First-principles data

monoclinic Zr6Ga3C2N (C2/m, no. 12); r2SCAN; reflectance (450 nm): 50 %; reflectance (550 nm): 52 %; reflectance (633 nm): 53 %; reflectance (650 nm): 54 %
La4AuAl (P21/m); r2SCAN; reflectance (450 nm): 60 %; reflectance (550 nm): 65 %; reflectance (633 nm): 65 %; reflectance (650 nm): 65 %
Ba2MgRh (R3m); r2SCAN+rVV10; reflectance (450 nm): 49 %; reflectance (550 nm): 49 %; reflectance (633 nm): 47 %; reflectance (650 nm): 48 %
orthorhombic Rb2Hg2Bi (Immm, no. 71); r2SCAN+rVV10; reflectance (450 nm): 40 %; reflectance (550 nm): 51 %; reflectance (633 nm): 46 %; reflectance (650 nm): 44 %